First-principles data

compound; symmetry; case; method; remark; result
ZnEt2 adsorbed on bare β-Mo2N(001); -; coverage 0.69 per nm², reacted: split into Zn (on Mo) and 2 × C2H5 (on Mo), 2 Zn-C bonds opened; vdW-DF2; "the same calculation in r2SCAN+rVV10 missed its lab check; the surface is metastable, as it has a lower form; other products may be lower"; energy change on reactive adsorption of the gas-phase molecule (negative if exothermic) -1.54 eV
rutile TiO2; P42/mnm; Cu on Ti's site, charge -1, spin 1, about D2h symmetry, nucleus: Ti with 6 O at 1.92 to 2.04 Å, 3.52 Å from the atom with the most spin, mean of 4 alike; r2SCAN on HSE06 geometries; "hardly checked against measurements for such a metal; in a test radical the isotropic part was over 25% off the all-electron value"; "⁴⁷Ti Fermi contact term a_iso -0.67 MHz; ⁴⁷Ti anisotropic hyperfine coupling b (A∥ = a + 2b) -0.22 MHz"